We ran B2GP-PLYP-D3(BJ)//ωB97X-D3(BJ) on ion-pair production in the gas phase (e + GeHFCl → GeFCl⁺ + H⁻ + e) (remark: not checked against measurements) and found that its thermochemical threshold energy at 0 K is 11.29 eV.
When the gas-phase dissociative electron attachment e⁻ + AlH2(NiPr2) → AlH(NiPr2)⁻ + H is calculated with B2GP-PLYP-D3(BJ)//ωB97X-D3(BJ) (remark: not checked against measurements), the thermochemical threshold energy at 0 K is 2.55 eV.
When the gas-phase ion-pair formation e⁻ + MoCl5(NHtBu) → MoCl5⁻ + NHtBu⁺ (rearranged) + e⁻ is calculated with r²SCAN-D4//ωB97X-D3(BJ) (remark: not checked against measurements; the neutral has a lower form), the thermochemical threshold energy at 0 K is 2.64 eV.
When the gas-phase dissociative ionization e⁻ + SnMe(OH)2 → SnMe(OH)⁺ + OH + 2 e⁻ is calculated with ωB97M-V//ωB97X-D3(BJ) (remark: not checked against measurements), the thermochemical threshold energy at 0 K is 10.64 eV.
When the gas-phase dissociative ionization e⁻ + CH2NHMe → CH2=NH + CH3⁺ + 2 e⁻ (parent molecule: methylaminomethyl radical) is calculated with PBE0-D3(BJ)//ωB97X-D3(BJ) (remark: not checked against measurements), the thermochemical threshold energy at 0 K is 11.04 eV.
When the gas-phase dissociative ionization e⁻ + SeCl(OiPr) → SeCl + OiPr⁺ (rearranged) + 2 e⁻ is calculated with r²SCAN-D4//ωB97X-D3(BJ) (remark: not checked against measurements), the thermochemical threshold energy at 0 K is 7.96 eV.
When the gas-phase ion-pair formation e⁻ + AlCl3(NCMe) → AlCl2(NCMe)⁺ + Cl⁻ + e⁻ (NCMe: acetonitrile) is calculated with CCSD(T)//ωB97X-D3(BJ) (remark: not checked against measurements), the thermochemical threshold energy at 0 K is 7.52 eV.
When dissociative electron attachment to gas-phase MoF₂(OH) yielding MoF(OH)⁻ + F is calculated with CCSD(T)//ωB97X-D3(BJ) (remark: not checked against measurements; a ground state's spin is unsure), the thermochemical threshold energy at 0 K is 4.47 eV.
When the gas-phase dissociative electron attachment e⁻ + LaCl2(SMe) → LaCl(SMe)⁻ + Cl is calculated with CCSD(T)//ωB97X-D3(BJ) (remark: not checked against measurements; spin-contaminated), the thermochemical threshold energy at 0 K is 4.08 eV.
We ran B2GP-PLYP-D3(BJ)//ωB97X-D3(BJ) on the gas-phase dissociative ionization e⁻ + SnH3(NMe2) → SnH3 + NMe2⁺ + 2 e⁻ (remark: not checked against measurements; a ground state's spin is unsure; the ion is taken intact, though it has a lower isomer) and found that its thermochemical threshold energy at 0 K is 11.40 eV.
We ran PBE0-D3(BJ)//ωB97X-D3(BJ) on the gas-phase ion-pair formation e⁻ + InMe(NCO) → InMe⁺ + NCO⁻ + e⁻ (remark: not checked against measurements) and found that its thermochemical threshold energy at 0 K is 6.53 eV.
When ion-pair production in the gas phase (e + GeH₂Br₂ → GeHBr₂⁺ + H⁻ + e) is calculated with r²SCAN-D4//ωB97X-D3(BJ) (remark: not checked against measurements), the thermochemical threshold energy at 0 K is 10.53 eV.